CCSD(T) with measured sublimation enthalpies gives the reaction Ti(N(CH3)2)3Cp(g) + 6 H2(g) → Ti(s) + 3 HCN(g) + 8 CH4(g) a ΔH_rxn(298 K) of -0.51 eV.
ωB97M-V with measured sublimation enthalpies predicts that the reaction Ir(MeCp)(chd)(g) + 6 NH3(g) → Ir(s) + C6H6(g) + 6 HCN(g) + 21/2 H2(g) (chd: 1,3-cyclohexadiene) (remark: this method missed its lab check) has a ΔH_rxn(298 K) of 10.44 eV.
ωB97M-V with measured sublimation enthalpies and rev-vdW-DF2's formation energy of the solid gives the reaction 7 Al(CH3CH(CH2)CH3)3(g) + 2 Ni(acac)2(g) → Ni2Al3(s) + 4 Al(CH3CH(CH2)CH3)2(acac)(g) + 13 CH3C(CH2)CH3(g) + 13/2 H2(g) (acac: acetylacetonate) (remark: this method missed its lab check) a ΔH_rxn(298 K) of -3.99 eV.
ωB97M-V with measured sublimation enthalpies and rev-vdW-DF2's formation energy of the solid predicts that the reaction 5 Ti(N(CH₃)₂)4(g) + 6 Si₂Cl₆(g) -> Ti₅Si₃(s) + 9 SiCl₄(g) + 20 CH₃NCH₂(g) + 10 H₂(g), per formula unit of Ti₅Si₃ (remark: this method missed its lab check) has a ΔH_rxn(298 K) of 19.24 eV.
ωB97M-V with measured sublimation enthalpies gives the reaction W((CH3)3CN)2(N(CH3)2)2(g) + 12 HCHO(g) → W(s) + 6 C2H2(g) + 12 CO(g) + 21 H2(g) + 2 N2(g) (remark: this method missed its lab check) a ΔH_rxn(298 K) of 16.95 eV.
CCSD(T) with measured sublimation enthalpies and rev-vdW-DF2's formation energy of the solid gives the reaction MoH2Cp2(g) + 2 SiH4(g) → MoSi2(s) + CpH(g) + 3/2 C2H4(g) + C2H2(g) + 3 H2(g) a ΔH_rxn(298 K) of -0.27 eV.
ωB97M(2) with measured sublimation enthalpies gives the reaction MoO2(acac)2(g) + 6 SiH(CH3)3(g) → Mo(s) + 5 Si(CH3)3(OH)(g) + 3 CHCCCH(g) + SiO(g) + 7 H2(g) + CH4(g) (acac: acetylacetonate) (remark: the same calculation in ωB97M-V missed its lab check) a ΔH_rxn(298 K) of 10.54 eV.
ωB97M-V with measured sublimation enthalpies and rev-vdW-DF2's formation energy of the solid predicts that the reaction Ti(N(CH3)2)3Cp(g) + 4 SiH2I2(g) → TiSi2(s) + CpH(g) + 2 SiI4(g) + 3 CH3NCH2(g) + 5 H2(g) (remark: this method missed its lab check) has a ΔH_rxn(298 K) of 2.94 eV.
CCSD(T) with measured sublimation enthalpies and rev-vdW-DF2's formation energy of the solid predicts that the reaction NiCp(NO)(g) + AlI3(g) + 9/2 H2(g) → NiAl(s) + CpH(g) + NH3(g) + H2O(g) + 3 HI(g) has a ΔH_rxn(298 K) of -1.60 eV.
ωB97M-V with measured sublimation enthalpies predicts that the reaction Cu(P(CH3)3)Cp(g) + [Al(CH3)2Cl]2(g) → Cu(s) + AlCp(g) + Al(CH3)Cl2(g) + P(CH3)3(g) + 3 CH3(g) (remark: this method missed its lab check) has a ΔH_rxn(298 K) of 7.14 eV.
ωB97M-V with measured sublimation enthalpies and rev-vdW-DF2's formation energy of the solid predicts that the reaction Cu(hfac)(vtms)(g) + 7/6 [AlH(CH3)2]3(g) → CuAl2(s) + Al(hfac)(CH3)2(g) + 1/2 Al(CH3)3(g) + vtms(g) + 7/2 CH4(g) (hfac: hexafluoroacetylacetonate, vtms: vinyltrimethylsilane, SiC5H12) (remark: this method missed its lab check) has a ΔH_rxn(298 K) of -3.09 eV.
ωB97M-V with measured sublimation enthalpies gives the reaction Ru(EtCp)(dmpd)(g) + 15 O2(g) → Ru(s) + 14 CO2(g) + 8 H2(g) + 2 H2O(g) (dmpd: 2,4-dimethylpentadienyl) (remark: this method missed its lab check) a ΔH_rxn(298 K) of -62.07 eV.